First-principles data

We ran r2SCAN meta-GGA on orthorhombic Sc6TcPd5 [Cmmm] and found that its shear modulus is 40 GPa and its tensile modulus is 109 GPa.